Calculated properties

Formula; Theory; C–O distance in the transition state, breaking bond [Å]; ν‡ (magnitude of the imaginary frequency, fixed slab) [1/cm]; q_Bader(ads) at the TS [e]; Zero-point energy correction to the forward activation energy [eV]
the reaction CH3OH* → CH3* + OH* on Al/Cu-terminated θ-CuAl2(101); rev-vdW-DF2; 2.00; 490; -0.54; -0.11